DFT results

The (11-20) facet of Si5C3 in #156 (7.9 Å thick layer) was studied in LDA, where its vacuum work function equals 5.0 eV.
Within PBEsol, the (110) facet of Ti4FeRh in #123 (4.2 Å thick layer) is found to have a vacuum work function of 4.2 eV.
Within HSEsol, the (001) facet of YbNiGa in #62 (14.7 Å thick layer) is found to have a vacuum work function of 2.6 eV.
The (110) surface of AgCu9 in P4/mmm (5.5 Å film) was studied in r2SCAN+D3(BJ)-ATM, where its vacuum work function equals 4.6 eV.
A (001) film of TiPtAu (about 8 Å thick, orientation given in the ordered crystal's axes, with silver in place of the outermost gold) was studied in LDA, where its vacuum work function equals 4.9 eV.
Within optB88-vdW, the (100) surface of Ir2Ni in Immm (12.1 Å film) is found to have a vacuum work function of 4.9 eV.
The (100) facet of SrCa2Ga2 in #139 (7.3 Å thick layer) was studied in r2SCAN+SOC, where its vacuum work function equals 2.9 eV.
Within r2SCAN, the (110) facet of Nb3Au2 in #139 (9.5 Å thick layer) is found to have a vacuum work function of 4.6 eV.
The (001) facet of LaAgCu in #12 (11.5 Å thick layer) was studied in r2SCAN+SOC, where its vacuum work function equals 3.7 eV.
The (10-10) facet of Hf3Zr3GaBi2 in #189 (6.6 Å thick layer) was studied in PBEsol, where its vacuum work function equals 3.8 eV.
The (110) facet of ScCoPdAl in #216 (4.3 Å thick layer) was studied in PBEsol, where its vacuum work function equals 3.8 eV.
The (10-10) facet of TaMo5 in #164 (3.9 Å thick layer) was studied in r2SCAN+D3(BJ)-ATM+SOC, where its vacuum work function equals 4.1 eV.
Within BEEF-vdW, a (100) film of WRh2Cu (about 8 Å thick ({110} on the underlying tetragonal axes), with Co for the outermost Cu) is found to have a vacuum work function of 5.1 eV.
The (110) surface of MgCoAs in Pnma (5.0 Å film) was studied in r2SCAN+rVV10, where its vacuum work function equals 4.1 eV.
The (100) facet of BaBi5 in #71 (10.1 Å thick layer) was studied in r2SCAN+SOC, where its vacuum work function equals 3.5 eV.
Within optB88-vdW, the (110) facet of ZrTe2 (zirconium ditelluride) in #12 (10.7 Å thick layer) is found to have a vacuum work function of 4.6 eV.